DFT results

At the r2SCAN+rVV10 level, α-Li₃AlH₆(112̄0) surface shows a specific surface energy of 0.5 J m⁻².
According to r²SCAN, the (40-3) surface of Tl2Cu2ZrTe4 (space group C2/m) has a specific surface energy of 0.2 J m⁻².
According to r²SCAN, hexagonal KSnAs(0001) surface (space group P6₃mc, #186) (remark: may be polar) has a specific surface energy of 0.4 J m⁻².
At the r2SCAN+U level, triclinic NaCa₃MgFeSi₄O₁₄(101) surface (space group P1, #1) shows a specific surface energy of 1.0 J m⁻².
At the r²SCAN level, trigonal La₃Bi₂Se(101̄3) surface (space group P3̄m1, #164) shows a specific surface energy of 0.6 J m⁻².
According to r²SCAN, rhombohedral Cu₃ScSe₃(112̄6) surface (space group R3̄, #148) has a specific surface energy of 0.4 J m⁻².
According to r2SCAN+rVV10, the (30-31) surface of In3Sn10Bi3 (space group P-62m) (remark: perhaps lowered by a distortion) has a specific surface energy of 0.4 J m⁻².
At the r2SCAN+rVV10 level, trigonal CdSb₂O₆(0001) surface (space group P3̄1m, #162) shows a specific surface energy of 0.9 J m⁻².
At the r²SCAN level, the (103) surface of BaIrIn6 (space group P4/mmm) shows a specific surface energy of 0.8 J m⁻².
At the r2SCAN+rVV10 level, the (010) surface of ScPt2In2 (space group Pmmn) shows a specific surface energy of 1.3 J m⁻².
At the r2SCAN+rVV10 level, the (102) surface of BeGeAs2 (space group I-42d) shows a specific surface energy of 1.1 J m⁻².
At the r²SCAN level, half-Heusler MgAuSn(100) surface shows a specific surface energy of 1.0 J m⁻².